DFT results

With r2SCAN on r2SCAN+rVV10 geometries, we obtain for an Al atom (bonded to H and 2 C, and to Cl of the surface) of intact adsorbed AlHMe2 on Cl/Si(100)-(2×1) (1 ML, one Cl per dimer atom) (surface coverage 0.85 nm⁻²) (remark: at best metastable, as a reacted form is lower) a ground-state QTAIM charge of Al of 2.23 e, a q$_{Bader}$(Al) with the core hole (hole charge included) of 2.20 e and a number of electrons gained by the adsorbate on core-hole formation from Bader analysis, which overestimates the charge transfer of 0.24.